Na5CuO2Te in P4/mmm, No. 123, neutral point defect Cu_i, 36-atom cell, from the pure elements / HSE06 (remark: doubtful: it includes the strain energy of another functional's geometry) / energy of formation: 2.2 eV
RhIn5 in Pmma, neutral In vacancy (site 1 of 4), 24-atom cell, Rh-rich / r²SCAN+SOC (remark: doubtful: it includes the strain energy of another functional's geometry) / energy of formation: 0.8 eV
palladium rhodium selenide PdRhSe3 in R-3, No. 148, neutral point defect V_Rh, 30-atom cell, from the pure elements / PET-OMAD-S (machine-learned potential) / energy of formation: 1.5 eV
MgZnGa intermetallic in C2/m, No. 12, neutral point defect V_Ga, 24-atom cell, from the pure elements / PBEsol (remark: doubtful: a label or description may not fit the structure that was computed) / energy of formation: 0.5 eV
ordered In0.25Ga0.5Al0.25Sb in Amm2, No. 38, neutral point defect Al_Ga, 32-atom cell, from the pure elements / HSE06 (remark: doubtful: it includes the strain energy of another functional's geometry) / energy of formation: -0.1 eV
Lu2Si2O7 in P21/c, No. 14, neutral point defect He_i, 44-atom cell, from the pure elements / PBEsol / energy of formation: 0.8 eV
BaAg2Sn3 intermetallic in P6/mmm, No. 191, neutral point defect V_Ba, 36-atom cell, from the pure elements / r2SCAN (remark: doubtful) / energy of formation: 2.8 eV
Cd3Zn3S4Te2 in P3m1, neutral Te vacancy (site 2 of 2), 36-atom cell, from the pure elements / HSE06 / energy of formation: 3.3 eV
platinum tin antimonide Pt5SnSb in P4/mmm, No. 123, neutral point defect V_Pt (12-fold site), 28-atom cell, from the pure elements / PBEsol / energy of formation: 0.1 eV
copper zinc germanide Cu14ZnGe in Amm2, No. 38, neutral point defect V_Cu (site 4 of 7), 48-atom cell, from the pure elements / PET-OMat-S (machine-learned potential) / energy of formation: 1.0 eV
Sc5Se8 in C2/m, neutral Sc vacancy (site 3 of 3), 26-atom cell, Se-rich / r2SCAN (remark: doubtful: the cell, or its vacuum, may be too small for this result) / energy of formation: 2.6 eV
Hf2MnPd9 intermetallic in P4/mmm, No. 123, neutral point defect V_Pd (site 2 of 4), 24-atom cell, from the pure elements / PET-OMat-S (machine-learned potential) / energy of formation: 2.2 eV
MgMoFe4 intermetallic in F-43m, No. 216, neutral point defect Mo_Fe, 24-atom cell, from the pure elements / r²SCAN+rVV10 (remark: doubtful: it includes the strain energy of another functional's geometry) / energy of formation: 0.4 eV
LiCaGaF6 in P312, neutral F interstitial, 27-atom cell, from the pure elements / vdW-DF-cx (remark: doubtful: it includes the strain energy of another functional's geometry) / energy of formation: 0.4 eV
Ta3MoSi2C6 in P3m1, No. 156, neutral point defect V_Ta (site 1 of 3), 48-atom cell, from the pure elements / vdW-DF-cx (remark: doubtful: it includes the strain energy of another functional's geometry) / energy of formation: 4.4 eV
zirconium iridium platinum silicide Zr2IrPtSi2 in Pmn21, No. 31, neutral point defect Zr_Ir, 24-atom cell, from the pure elements / PET-OMAD-S (machine-learned potential) / energy of formation: 2.1 eV
Ba2InGa3Ge4 in P-4m2, neutral Ga vacancy (5-fold site), 30-atom cell, from the pure elements / r2SCAN / energy of formation: 0.9 eV
W2Ru5Co in Amm2, neutral Co vacancy, 32-atom cell, from the pure elements / HSE06 (remark: doubtful: it includes the strain energy of another functional's geometry) / energy of formation: 2.1 eV
AgPd2AuO4 in P2/m, neutral Pd vacancy (4-fold site), 24-atom cell, from the pure elements / r2SCAN / energy of formation: 2.6 eV
Ta2VPd9 in P4/mmm, neutral Ta vacancy, 24-atom cell, from the pure elements / r2SCAN (remark: not the ground state) / energy of formation: 1.4 eV
Hf5Te8 in C2/m, neutral B interstitial, 26-atom cell, Hf-rich / PBEsol / energy of formation: 1.8 eV
Sn3PtS8 in R-3m, neutral Sn-on-S antisite (next to 1 Pt and 2 Sn), 24-atom cell, from the pure elements / MACE-MPA-0+D3(BJ) (machine-learned potential) / energy of formation: 1.0 eV
barium gold indium germanide BaAuIn2Ge in I4mm, No. 107, neutral point defect V_In, 25-atom cell, from the pure elements / r2SCAN / energy of formation: 0.8 eV
SrAu2ZnGa intermetallic in I-4m2, No. 119, neutral point defect Ga_Au, 25-atom cell, from the pure elements / TM (remark: doubtful: it includes the strain energy of another functional's geometry) / energy of formation: 0.0 eV
Rh5Pt2 intermetallic in I4/mmm, No. 139, neutral point defect V_Rh (site 3 of 3), 35-atom cell, Rh-rich / r²SCAN+SOC (remark: doubtful: it includes the strain energy of another functional's geometry) / energy of formation: 1.9 eV
Nb6WRh intermetallic in Pm-3, No. 200, neutral point defect Rh_Nb, 32-atom cell, from the pure elements / PET-OMAD-S (machine-learned potential) / energy of formation: -0.2 eV
InAl2N3 in R3, neutral N vacancy (site 4 of 4), 24-atom cell, from the pure elements / r²SCAN+D4 / energy of formation: 6.3 eV
copper zinc oxide Cu2ZnO4 in C2/c, No. 15, neutral point defect Zn_Cu, 28-atom cell, from the pure elements / PBEsol (remark: doubtful: it relaxed to a cell whose proportions differ from the given one's by over 8%) / energy of formation: -0.2 eV
Sc4SnC2Se in P-6m2, No. 187, neutral point defect Se_Sn, 32-atom cell, from the pure elements / PBEsol / energy of formation: -0.7 eV
Ru3CuAl4 in Pmmm, neutral Ru vacancy (14-fold site), 32-atom cell, from the pure elements / optPBE-vdW (remark: doubtful: it includes the strain energy of another functional's geometry) / energy of formation: 1.6 eV
palladium zinc arsenide Pd14ZnAs in Amm2, No. 38, neutral point defect V_Pd (site 5 of 7), 32-atom cell, from the pure elements / HSE06 (remark: doubtful: it includes the strain energy of another functional's geometry) / energy of formation: 1.2 eV
ordered PtS0.8SeTe0.2 in P3m1, No. 156, neutral point defect V_Pt (site 2 of 5), 45-atom cell, from the pure elements / optB88-vdW (remark: doubtful: it includes the strain energy of another functional's geometry) / energy of formation: 3.2 eV